Simulation summary

Compound, Space group, System, Functional, Remark, Result
Nb3WSe7Te, "P3m1, #156", ε_biax = +1.5% in the (0001) plane, vdW-DF2, doubtful, electronic DOS in a window of about ±0.4 eV centered on the Fermi energy 0.594 states/eV per atom
ordered Ta0.5Nb0.5WAl6, "Pmmm, #47", -, LAK, -, electronic DOS in a window of about ±0.4 eV centered on the Fermi energy 0.357 states/eV per atom
HfZrTiN3, P-6m2, +1% biaxial strain in the (0001) plane, DFT-LDA, -, electronic DOS in a window of about ±0.4 eV centered on the Fermi energy 0.294 states/eV per atom
Co9Ta2Ti, "P4/mmm, #123", at 2.5 GPa, GGA-PBE, -, electronic DOS in a window of about ±0.4 eV centered on the Fermi energy 1.065 states/eV per atom
HfW3C2, P63/mmc, -2% biaxial strain in the (0001) plane, vdW-DF-cx, -, electronic DOS in a window of about ±0.4 eV centered on the Fermi energy 0.690 states/eV per atom; strain energy 13.75 meV/atom; direction-averaged in-plane stress σ_ip (positive for tension) -9.142 GPa
ordered Ta5Ge1.5Si1.5, "Fmm2, #42", +2% [100] uniaxial strain, r2SCAN meta-GGA, -, electronic DOS in a window of about ±0.4 eV centered on the Fermi energy 0.352 states/eV per atom; strain energy 5.810 meV/atom; uniaxial stress (tension positive) 5.786 GPa
Ge3C2S2, P3, -, GGA-PBEsol, -, electronic DOS in a window of about ±0.4 eV centered on the Fermi energy 0.192 states/eV per atom
HfTi3Si8, Amm2, -, GGA-PBEsol, -, electronic DOS in a window of about ±0.4 eV centered on the Fermi energy 0.282 states/eV per atom
ordered Ta0.5Nb0.5MoCo4, "P3m1, #156", -1% [1-100] uniaxial strain, GGA-PBEsol, -, electronic DOS in a window of about ±0.4 eV centered on the Fermi energy 1.471 states/eV per atom; spin polarisation of the electronic states near the Fermi level -2.88 %; maximum atom-resolved spin moment 0.174 Bohr magnetons; strain energy 1.431 meV/atom; uniaxial stress (tension positive) -3.838 GPa
Ni2Co3Si10, "Immm, #71", ε_biax = +2% in the (001) plane, DFT-LDA, -, electronic DOS in a window of about ±0.4 eV centered on the Fermi energy 0.232 states/eV per atom
CoFeO2, "P-3m1, #164", -, GGA-PBEsol, -, electronic DOS in a window of about ±0.4 eV centered on the Fermi energy 1.057 states/eV per atom; spin polarisation of the electronic states near the Fermi level -69.03 %; maximum atom-resolved spin moment 3.621 Bohr magnetons; relative energy vs. P3m1 ordering 4.861 meV/atom
AlFe2Mo, "I4/mmm, #139", -, optB86b-vdW, -, electronic DOS in a window of about ±0.4 eV centered on the Fermi energy 0.691 states/eV per atom; maximum atom-resolved spin moment 1.006 Bohr magnetons
SnSi5C4Ge2, P3m1, +1.5% biaxial strain in the (10-10) plane, PBE+D3(BJ), -, electronic DOS in a window of about ±0.4 eV centered on the Fermi energy 0.173 states/eV per atom
LiNbO2, P3m1, at 6 GPa, rev-vdW-DF2, -, electronic DOS in a window of about ±0.4 eV centered on the Fermi energy 0.268 states/eV per atom
HfSnTe4, Imma, -, DFT-LDA, -, electronic DOS in a window of about ±0.4 eV centered on the Fermi energy 0.508 states/eV per atom
MoTi3S8, "P-6m2, #187", +2.4% axial strain along [11-20] at fixed cross-section, GGA-PBE, doubtful, electronic DOS in a window of about ±0.4 eV centered on the Fermi energy 0.278 states/eV per atom
ReMo3S8, "Imm2, #44", ε_biax = +1% in the (010) plane, PBE+D3(BJ), -, electronic DOS in a window of about ±0.4 eV centered on the Fermi energy 0.252 states/eV per atom; strain energy 2.152 meV/atom; direction-averaged in-plane stress σ_ip (positive for tension) 2.160 GPa
NbHfN2, "Cm, #8", ε_biax = +1% in the (001) plane, GGA-PBEsol, -, electronic DOS in a window of about ±0.4 eV centered on the Fermi energy 0.345 states/eV per atom; strain energy 4.122 meV/atom; direction-averaged in-plane stress σ_ip (positive for tension) 6.152 GPa
Co6ZnP4, "P-6m2, #187", -, GGA-PBEsol, -, electronic DOS in a window of about ±0.4 eV centered on the Fermi energy 0.564 states/eV per atom
GeSi7C7Sn, P3m1, +0.5% uniaxial strain along [0001], r2SCAN meta-GGA, -, electronic DOS in a window of about ±0.4 eV centered on the Fermi energy 0.127 states/eV per atom
Mo2WNbS8, "Pmm2, #25", -2% [010] uniaxial strain, rev-vdW-DF2, -, electronic DOS in a window of about ±0.4 eV centered on the Fermi energy 0.241 states/eV per atom; strain energy 1.808 meV/atom; uniaxial stress (tension positive) -1.413 GPa
ordered Hf0.5Zr0.5WO4, "P2/m, #10", -, GGA-PBEsol, -, electronic DOS in a window of about ±0.4 eV centered on the Fermi energy 0.514 states/eV per atom; modulus of rigidity (Hill average) 71.77 GPa; aggregate Young's modulus Y (VRH) 195.2 GPa
Al2Cd3O6, "R3m, #160", -, GGA-PBEsol, doubtful, electronic DOS in a window of about ±0.4 eV centered on the Fermi energy 0.052 states/eV per atom
IrRu11, "Pmm2, #25", -, r2SCAN meta-GGA, -, electronic DOS in a window of about ±0.4 eV centered on the Fermi energy 0.781 states/eV per atom
Mo3ZrTe8, "Pm, #6", -, DFT-LDA, -, electronic DOS in a window of about ±0.4 eV centered on the Fermi energy 0.543 states/eV per atom
Sb10Te3, R-3m, -3% biaxial strain in the (0001) plane, GGA-PBE, -, electronic DOS in a window of about ±0.4 eV centered on the Fermi energy 0.237 states/eV per atom
MnFe5Ni6, P4/mmm, -3% biaxial strain in the (001) plane, DFT-LDA, -, electronic DOS in a window of about ±0.4 eV centered on the Fermi energy 1.186 states/eV per atom; spin polarisation of the electronic states near the Fermi level 0.51 %; maximum atom-resolved spin moment 2.222 Bohr magnetons
W3NbS7Se, "P3m1, #156", +2% axial strain along [1-100] at fixed cross-section, optB86b-vdW, -, electronic DOS in a window of about ±0.4 eV centered on the Fermi energy 0.192 states/eV per atom
VHfN2, "P4/mmm, #123", "AFM, alternating (001) planes", GGA-PBEsol, -, electronic DOS in a window of about ±0.4 eV centered on the Fermi energy 0.667 states/eV per atom; energy relative to the ferromagnetically initialized configuration -10.65 meV per V atom
NbTa2C3, "P-62c, #190", -, r2SCAN meta-GGA, -, electronic DOS in a window of about ±0.4 eV centered on the Fermi energy 0.525 states/eV per atom
AgNi4Pt2Fe5, "Pmm2, #25", sheared by +1.5% between the [010] and [001] axes, GGA-PBEsol, -, electronic DOS in a window of about ±0.4 eV centered on the Fermi energy 0.862 states/eV per atom; spin polarisation of the electronic states near the Fermi level -46.54 %; maximum atom-resolved spin moment 2.800 Bohr magnetons; strain energy 1.202 meV/atom; shear stress τ 2.067 GPa
Ga3N2P, "P63mc, #186", at 6 GPa, RPBE+SOC, -, electronic DOS in a window of about ±0.4 eV centered on the Fermi energy 0.058 states/eV per atom